* NiIr₄Y₅(110) in P4/mmm, no. 123, 9.4 Å film: HISS calculated band-gap energy 0.00 eV
* SnPo(110) in F-43m, no. 216, 12.7 Å film: HSE12 (remark: doubtful: this k-mesh is coarse for a metal) electron affinity (EA) 4.20 eV
* LaAlSi2 in P-3m1: HSE06 (remark: doubtful: it includes the strain energy of another functional's geometry) ΔH_f -0.57 eV/atom
* Pd₄HfSc₃ in R-3m, no. 166, Zr_Hf, 1 in 4: PBEsol DOS near E_F (about ±0.4 eV) 0.787 states/eV per atom